Computed values

## electron ionization of gaseous Pd(CO)4 with neutral loss of Pd(CO)3 to leave CO⁺ and 2 free electrons
ωB97M-V//ωB97X-D3(BJ) results
remark: not checked against measurements
thermochemical threshold at 0 K: 14.58 eV

## gas-phase dissociative ionization e⁻ + RhMe(CO) → Rh(CO)⁺ + CH3 + 2 e⁻
CCSD(T)//ωB97X-D3(BJ) results
remark: not checked against measurements; a large triples correction
thermochemical threshold at 0 K: 10.26 eV

## gas-phase dissociative electron attachment e⁻ + EtCHO → CH3CHCHO⁻ + H, parent molecule: propanal
CCSD(T)//ωB97X-D3(BJ) results
remark: not checked against measurements
thermochemical threshold at 0 K: 2.25 eV

## the gas-phase dissociative ionization e⁻ + Si(nBu)F3 → SiF3⁺ + nBu + 2 e⁻
PBE0-D3(BJ)//ωB97X-D3(BJ) results
remark: not checked against measurements
thermochemical threshold at 0 K: 13.29 eV